DFT results

Crystal & Symmetry & System & Functional & Remark & Result \\
\hline
Zn$_{2}$Pd$_{3}$AgSi$_{4}$ & C2 & - & PBEsol & - & bulk modulus 123 GPa \\
ordered Cs$_{0.5}$Rb$_{0.5}$MgBi & P4mm & lithium substitutional on magnesium, 1 out of 8 & PET-OMAD-S+D3(BJ) (machine-learned potential) & - & substitutional energy 0.2 eV \\
Pt$_{2}$MnMg & P4/mmm & zinc substitutional on manganese, 1 out of 8 & PBEsol & not the ground state & lattice parameter along the a axis 4.094 Å; unit cell dimension c 3.524 Å; average nearest-neighbor distance at the 12-coordinate dopant site 2.764 Å; per-atom volume change ΔV/V$_{0}$ -0.243 % \\
Ta2WMoSe8 & P-6m2 & neutral Ta vacancy, 36-atom cell & r2SCAN+rVV10 & - & N(E) within ~0.4 eV of E$_{F}$ 0.338 states/eV per atom \\